Calculated properties

the reaction Mo(PhMe)2* → Mo(PhMe)* + PhMe* on Mo(110) precovered with 9.1 O per nm², 1.75 nm² cell; harmonic transition-state theory on optB88-vdW//rev-vdW-DF2 (remark: the same calculation in rev-vdW-DF2 missed its lab check on clean surfaces' barriers; the barrier may be too high, as the path starts above the reactants' lowest state; the path may rise further; any barrier to entering the layer is left out; only an estimate, as no saddle converged; may be too fast, as any rise to the separated fragments isn't counted); log10 of the reactive sticking probability at 300 °C, assuming no blocking by the layer: -5.7